Computed values

BaSr₂Bi₂ [P3̄m1] / r2SCAN+rVV10 / avg. on-site spring constant k of Ba: 41 N/m / avg. on-site spring constant k of Sr: 58 N/m / avg. on-site spring constant k of Bi: 60 N/m
Ti₃O₃N₂ [Cm], p-type carriers / HSE06 with spin–orbit coupling / thermoelectric power (TEP) at 300 K with doping of 1e+18 per cubic centimetre: 610 μV K⁻¹ / thermoelectric power (TEP) at 300 K with doping of 1e+19 per cubic centimetre: 413 μV K⁻¹ / thermoelectric power (TEP) at 300 K with doping of 1e+20 per cubic centimetre: 232 μV K⁻¹ / thermoelectric power (TEP) at 300 K with doping of 1e+21 per cubic centimetre: 97 μV K⁻¹
BiMnO₃ [Pnma], absolute temperature 300 K / r2SCAN+U / phonon thermal conductivity in the a direction inside one 100 nm grain: 1.7 W m⁻¹ K⁻¹ / b-axis lattice thermal conductivity of a single 100 nm grain: 2.4 W m⁻¹ K⁻¹ / grain-interior phonon thermal conductivity parallel to c at 100 nm grain size: 1.4 W m⁻¹ K⁻¹
In₇Te₁₀ [R32], p-type carriers / r2SCAN with spin–orbit coupling (remark: The undoped crystal's own electrons and holes change the coefficient by 10 μV/K or more up to 10¹⁸ per cm³ at 900 K, and the second set's often at heavier doping and lower temperature too. Those values hang on the gap, and on giving electrons and holes the same relaxation time. r2SCAN usually makes a gap too narrow. In the DFT code and without spin-orbit coupling, HSE06 gives these bands a gap of 1.72 eV) / max. power factor/τ (T = 300 K): 5.1 ×10¹⁰ W/(m K² s) / max. power factor/τ (T = 600 K): 5.8 ×10¹⁰ W/(m K² s) / max. power factor/τ (T = 900 K): 5.6 ×10¹⁰ W/(m K² s)